an ordered Sn0.5Si0.5O2(110) slab [#20] (thickness t = 5.1 Å) was studied in HSE06@PBE, where its EA equals 5.15 eV.